First-principles data

DFT (r2SCAN) gives lithium hexafluoroplatinate(IV) (Li₂PtF₆) (P4₂/mnm) a density ρ of 5.50 g/cc and a cohesive energy (E_coh) of 3.92 eV/atom. In the lab, Li2PtF6 (Na2SnF6 type, P21/c) shows a density of 5.41 g/cm³ (X-ray).
DFT (r2SCAN) gives Mg2RuH6 (Fm-3m) a density ρ of 3.59 g/cc, an E_hull (compound itself excluded from the hull) of -94 meV per atom and a cohesive energy (E_coh) of 3.04 eV/atom.
DFT (r2SCAN) predicts that BaMnO4 (Pnma) has a density ρ of 4.67 g/cc and an E_hull (compound itself excluded from the hull) of -19 meV per atom. In the lab, BaMnO4 (Pnma) shows a density of 4.85 g/cm³.
DFT (r2SCAN) gives Co1 Ni4 Sc1 (F4̄3m) a density ρ of 7.63 g/cc, a cohesive energy (E_coh) of 4.77 eV/atom and an electronic DOS g(E_F) of 0.782 per eV per atom.
r2SCAN+U gives Co2 H2 Na1 O10 Se2 (P1̄) a density ρ of 4.01 g/cc and an E_hull (compound itself excluded from the hull) of 25 meV per atom.
r2SCAN+rVV10 predicts that Bi2 Cl1 Nb1 O5 (P4mm) has a density ρ of 6.86 g/cc, an E_hull (compound itself excluded from the hull) of 160 meV per atom and a cohesive energy (E_coh) of 4.93 eV/atom.
DFT (r2SCAN) gives SrEuSe2 (P-3m1) a density ρ of 5.42 g/cc, an E_hull (compound itself excluded from the hull) of 108 meV per atom and a cohesive energy (E_coh) of 4.50 eV/atom.
DFT (r2SCAN) predicts that Ba3 Fe2 O9 Ru1 (R3̄m) has a density ρ of 6.33 g/cc, an E_hull (compound itself excluded from the hull) of 17 meV per atom, a cohesive energy (E_coh) of 5.36 eV/atom and an electronic DOS g(E_F) of 0.09 per eV per atom.
DFT (r2SCAN) gives Ag1 As1 S4 Si1 (P2₁) a density ρ of 3.43 g/cc, an E_hull (compound itself excluded from the hull) of 19 meV per atom and a cohesive energy (E_coh) of 3.58 eV/atom.
DFT (r2SCAN) predicts that Cd1 Mg2 Sb2 (P3m1) has a density ρ of 5.08 g/cc and a cohesive energy (E_coh) of 2.27 eV/atom.
DFT-PBE gives Al2 O6 W1 (P4₂/mnm) a density ρ of 6.22 g/cc, an E_hull (compound itself excluded from the hull) of 51 meV per atom and a cohesive energy (E_coh) of 6.36 eV/atom.
DFT-PBE gives ZrAs2O7 (R-3) a density ρ of 3.24 g/cc, an E_hull (compound itself excluded from the hull) of 11 meV per atom and a cohesive energy (E_coh) of 5.25 eV/atom.
DFT (r2SCAN) predicts that NaCr2F6 (Pmn21) has a density ρ of 3.51 g/cc, an E_hull (compound itself excluded from the hull) of 39 meV per atom, a cohesive energy (E_coh) of 4.44 eV/atom and an electronic DOS g(E_F) of 0.25 per eV per atom.
DFT (r2SCAN) gives Dy1 F6 Rb3 (Fm3̄m) a density ρ of 4.04 g/cc and an E_hull (compound itself excluded from the hull) of 57 meV per atom.
DFT (r2SCAN) predicts that Co3 Fe1 (Pm3̄m) has a density ρ of 8.73 g/cc, an E_hull (compound itself excluded from the hull) of 97 meV per atom, a cohesive energy (E_coh) of 4.72 eV/atom and an electronic DOS g(E_F) of 0.54 per eV per atom.
DFT (r2SCAN) gives Be4 C3 Ta1 (P6₃/mmc) a density ρ of 6.68 g/cc, a cohesive energy (E_coh) of 6.09 eV/atom and an electronic DOS g(E_F) of 0.208 per eV per atom.